Calculated properties

Calculations on the dissociation step *CH₃CH → *CH₃ + *CH on the (110) facet of Mo with r2SCAN+rVV10//rev-vdW-DF2 (remark: not checked against measurements) yield an energy of reaction with all species adsorbed separately of -0.96 eV.
With optB88-vdW//rev-vdW-DF2, we obtain for the reaction AlH2(acac)* → AlH(acac)* + H* on Ru(0001) (acac: acetylacetonate) (remark: this method puts whole depositions too far uphill) an energy of reaction with all species adsorbed separately of 0.01 eV.